Calculated properties

1. La6RuIr2Rh [R3], neutral Ru-on-Ir antisite (next to 6 La and 1 Ru), 30-atom cell, from the pure elements: r²SCAN formation energy 1.25 eV
2. Cd2SeTe [P4/nmm], (100) surface, 8.3 Å film: r²SCAN+D4 (remark: doubtful: it includes the strain energy of another functional's geometry) surface energy 0.25 J/m2
3. LaInPo2 [Amm2]: HSE calculated widest gap near the Fermi level 0.360 eV, calculated gap between filled and empty levels 0.360 eV
4. TiNiCu2, slab model of the (001) surface, ~10 Å thick ({001} of the parent tetragonal lattice), outermost Cu replaced by Al: PBEsol+DMFT largest lasting moment of a d shell in the paramagnet 0.121 μB, largest instantaneous moment of a d shell 1.652 μB, mass enhancement of the quasiparticles 1.183
5. LiSrBi [Pnma], neutral V_{Bi}, supercell size: 24 atoms: GGA-PBEsol (remark: doubtful: the moment doesn't fit the electron count, so bands are partly filled on this k-mesh) net spin moment of the cell 0.863 μB, largest spin moment on one atom 0.044 μB
6. Ca5Zn3 [Fmmm], Ga substituting for Zn (site 2 of 3), 1 in 12: r²SCAN+SOC (remark: doubtful: it includes the strain energy of another functional's geometry) substitution energy -0.53 eV
7. Sr2AlO3H [I4mm], neutral V_{Al}, supercell size: 35 atoms: SCAN0 calculated widest gap near the Fermi level 3.309 eV, calculated gap between filled and empty levels 2.323 eV, net spin moment of the cell 3 μB, largest spin moment on one atom 0.741 μB
8. Sc6NiGa5 [Cmmm], (0 1 0) surface, film thickness 20.8 Å: HSE calculated band gap 0.00 eV
9. IrIn3 [Pnma], (0 1 0) surface, film thickness 4.2 Å: GGA-PBEsol mean distance to the nearest neighbour 2.703 Å, distance between the film's outermost nuclei 3.350 Å, shortest distance between two atoms 2.682 Å
10. NaAg2Cl3 [I4/mmm], (0 0 1) surface, film thickness 16.4 Å: HISS calculated band gap 3.57 eV
11. Zn7S6Se [R3m]: r²SCAN lattice constant a 3.836 Å, lattice constant c 65.98 Å
12. InGa4As2Sb3 [R3m]: LDA (remark: doubtful: it includes the strain energy of another functional's geometry) formation energy -0.18 eV/atom
13. RuIr2Si2 [P-3m1], (10-11) surface, film thickness 11.4 Å: GGA-PBEsol surface energy 2.35 J/m2
14. Ag2Cu3Al [P2/m], (0 0 1) surface, film thickness 13.1 Å: r²SCAN calculated band gap 0.00 eV
15. Zr3N2 [R3m], (11-20) surface, 9.6 Å film: HISS work function 3.29 eV
16. B2 NiMn [Pm-3m], Pb_{Ni}, sublattice concentration 1/16: r²SCAN lattice constant a 2.958 Å, mean distance from the doped site to its 8 nearest neighbours 2.692 Å, change in volume per atom 4.012 %